Computed values

compound & system & functional & remark & result \\
\hline
interstitial hydrogen in amorphous indium gallium zinc oxide (In:Ga:Zn = 3:1:1) & averaged across sites & HSE06 (relaxed in HSE06) & a learned potential made the glass; not checked against measurements; the RPA puts such levels lower in energy; some of its traps are shallow in r2SCAN, and may ionise in a larger cell & transition level below conduction band (+1/-1) -0.89 eV; transition level below conduction band (+1/-1, after any downhill hop at each charge) -0.89 eV \\
O_i in a-InGaZnO4 & site of a peroxide dumbbell at defect charge 0, one O lying 1.91 Å from Ga and 2.63 Å from In, its partner 2.17 and 2.24 Å from two In atoms & DD-PBE0 & a learned potential made the glass; not checked against measurements, and a related check on crystals missed; a single hole may be bound too weakly; one site in one model; includes a lasting rearrangement of the glass; a lower form of another sort isn't counted & transition level below conduction band (0/-1) 0.87 eV; transition level below conduction band (-1/-2) 2.05 eV; transition level above valence band (0/-1) 2.47 eV; transition level above valence band (-1/-2) 1.29 eV \\